{"compound": "9R-BaSiO3", "method": "r2SCANh", "computed max. energy gap near EF [eV]": 5.347, "computed energy gap between occupied and unoccupied states [eV]": 5.347}
{"compound": "NaGeP", "space_group": "P3m1", "system": "neutral Ge_P defect, calculated in a cell of 72 atoms", "method": "r2SCAN+D3(BJ)-ATM", "computed max. energy gap near EF [eV]": 0.546, "computed energy gap between occupied and unoccupied states [eV]": 0.131}
{"compound": "spinel ZnGa2O4", "space_group": "Fd-3m", "system": "Na_Zn defect, 1-in-8 replacement", "method": "PBEsol", "computed max. energy gap near EF [eV]": 2.575, "computed energy gap between occupied and unoccupied states [eV]": 0.000}
{"compound": "Cd2Zn3SSe4", "space_group": "C2", "system": "neutral Se_S defect, calculated in a cell of 40 atoms", "method": "HSE06", "computed max. energy gap near EF [eV]": 2.035, "computed energy gap between occupied and unoccupied states [eV]": 2.035}
{"compound": "YAl3C3", "space_group": "P63/mmc", "method": "HSE06", "computed max. energy gap near EF [eV]": 0.605, "computed energy gap between occupied and unoccupied states [eV]": 0.605}
{"compound": "MgCd4HgS6", "space_group": "Cm", "method": "PBEsol0", "computed max. energy gap near EF [eV]": 2.620, "computed energy gap between occupied and unoccupied states [eV]": 2.620}
{"compound": "ordered GeS0.25Se0.75", "system": "Ga_Ge defect (site 3 of 4) in a sheet, 1-in-16 replacement", "method": "HISS", "computed max. energy gap near EF [eV]": 0.579, "largest atomic spin magnetic moment [μB]": 0.263}
{"compound": "Ge2N2O", "space_group": "Cmc2_1", "method": "DD-r2SCANH", "computed max. energy gap near EF [eV]": 5.595, "computed energy gap between occupied and unoccupied states [eV]": 5.595}
{"compound": "Sn2GeSi3N8", "space_group": "Cm", "system": "O_N defect (site 1 of 6), 1-in-16 replacement", "method": "HSE06", "computed max. energy gap near EF [eV]": 2.261, "computed energy gap between occupied and unoccupied states [eV]": 0.000}
{"compound": "wurtz-stannite AgCd2GaS4", "system": "Cu_Cd defect, 1-in-8 replacement", "experiment": "undoped AgCd2GaS4 (orthorhombic, Pmn21): optical gap = 2.15 eV (300 K)", "method": "RS-DDH", "computed max. energy gap near EF [eV]": 1.314, "computed energy gap between occupied and unoccupied states [eV]": 0.853, "total magnetization of the cell [μB]": 1, "largest atomic spin magnetic moment [μB]": 0.462}
{"compound": "InGa2P3", "space_group": "P3m1", "system": "neutral Ga vacancy (site 3 of 4), 36-atom cell", "method": "r2SCANh", "remark": "doubtful", "computed max. energy gap near EF [eV]": 0.644, "total magnetization of the cell [μB]": 0.500, "largest atomic spin magnetic moment [μB]": 0.064}
{"compound": "half-Heusler HfRhAs", "system": "neutral Va_Hf defect, calculated in a cell of 24 atoms", "method": "HSE06", "computed max. energy gap near EF [eV]": 0.438, "computed energy gap between occupied and unoccupied states [eV]": 0.000}
{"compound": "HfO2", "space_group": "Pca21", "system": "Sn substituting for Hf, 1 in 8", "experiment": "undoped HfO2 (monoclinic, P21/c): band gap = 5.7 eV", "method": "HSE06", "computed max. energy gap near EF [eV]": 5.613, "computed energy gap between occupied and unoccupied states [eV]": 5.613}
{"compound": "CaSn2S4", "space_group": "Ama2", "system": "neutral Sn_S defect (4-fold site), calculated in a cell of 28 atoms", "method": "r2SCAN", "computed max. energy gap near EF [eV]": 1.022, "computed energy gap between occupied and unoccupied states [eV]": 1.022}
{"compound": "YAlCO", "space_group": "P63mc", "system": "N substituting for C, 1 in 8", "method": "r2SCAN", "computed max. energy gap near EF [eV]": 1.477, "computed energy gap between occupied and unoccupied states [eV]": 0.000}
{"compound": "In6Al2P5As3", "space_group": "P1", "system": "Sn_P defect (site 3 of 5), 1-in-10 replacement", "method": "HSE06", "computed max. energy gap near EF [eV]": 0.693, "computed energy gap between occupied and unoccupied states [eV]": 0.000}
{"compound": "CuAlTe2", "system": "neutral Va_Cu defect in a sheet, calculated in a cell of 36 atoms", "method": "HSEsol", "remark": "doubtful: the run may have ended in a false, metastable or unconverged electronic or spin state", "computed max. energy gap near EF [eV]": 1.211, "total magnetization of the cell [μB]": 1.008, "largest atomic spin magnetic moment [μB]": 0.192}
{"compound": "TaVO5", "space_group": "Pnma", "system": "Mo_V defect, 1-in-4 replacement", "method": "HSE06", "remark": "doubtful: a hybrid seldom loses a moment, so this one has probably kept a false state from its start", "computed max. energy gap near EF [eV]": 3.119, "computed energy gap between occupied and unoccupied states [eV]": 0.000, "total magnetization of the cell [μB]": 0.000, "largest atomic spin magnetic moment [μB]": 0.003}
{"compound": "KAu2PSe4", "space_group": "I222", "system": "Sb_P defect, 1-in-4 replacement", "method": "GW (G0W0@r2SCAN)", "computed max. energy gap near EF [eV]": 1.679, "computed energy gap between occupied and unoccupied states [eV]": 1.679}
{"compound": "Mg3MoN4", "space_group": "Pmn2_1", "method": "HSE06", "computed max. energy gap near EF [eV]": 4.258, "computed energy gap between occupied and unoccupied states [eV]": 4.258}
{"compound": "Ag2HgSnSTe3", "space_group": "Cm", "method": "HSE03", "computed max. energy gap near EF [eV]": 0.260, "computed energy gap between occupied and unoccupied states [eV]": 0.260}
{"compound": "SnTiF6", "space_group": "C2/c", "method": "HSE12s", "computed max. energy gap near EF [eV]": 4.200, "computed energy gap between occupied and unoccupied states [eV]": 4.200}
{"compound": "InAl2Sb3", "space_group": "Pm", "system": "neutral Sb_In defect (site 2 of 2), calculated in a cell of 48 atoms", "method": "TASK", "remark": "doubtful", "computed max. energy gap near EF [eV]": 0.632}
{"compound": "MgCd2Zn3Te6", "space_group": "Pm", "system": "Sb_Te defect (site 3 of 6), 1-in-12 replacement", "method": "HSE06", "computed max. energy gap near EF [eV]": 1.465, "computed energy gap between occupied and unoccupied states [eV]": 0.000}